formula, space group, method, remark, formation energy [eV/atom]
rhombohedral Ag4GaMn2Si, R-3m, SCAN, doubtful: it includes the strain energy of another functional's geometry, 0.11
CuPdNiIn, F-43m, DFT (PBE), -, -0.18
orthorhombic AgCuIn2Na12O8, Amm2, DFT (PBE), -, -1.05
tetragonal CdPbS3Sn, I4mm, DFT (PBE), doubtful: it includes the strain energy of another functional's geometry, -0.48
trigonal I6MnNb, P-31m, rev-vdW-DF2, -, -0.76
orthorhombic Hf2N3Nb, Cmmm, DFT (PBEsol), -, -1.73
orthorhombic Co2PdPt3Si3, Amm2, r2SCAN meta-GGA, doubtful: it includes the strain energy of another functional's geometry, -0.46
monoclinic InN6Sc4Y, Cm, DFT (PBEsol), -, -1.61